At the r2SCAN+U+rVV10 shifted to the HSE06 gap level, CsVSbI<sub>6</sub> (P312, #149) shows an ordinary index n<sub>o</sub> at 589 nm (E ⊥ c) of 2.39 and a refractive index n<sub>c</sub> at 589 nm of 2.25.